With HSE06, we obtain for a F–C defect pair (F_C–C_Si) in 4H-SiC (4H polytype, charge +2, spin 1/2, on the hexagonal site of Si and the quasi-cubic site of C, about Cs symmetry, nucleus: Si with 4 C at 1.87 to 1.92 Å, 2.69 Å from the atom with the most spin, mean of 2 alike) (remark: the isotropic part lacks core polarization) a ²⁹Si Fermi contact term of -73.2 MHz and a silicon-29 dipolar hyperfine coupling constant (A∥ − A_iso)/2 of -4.46 MHz.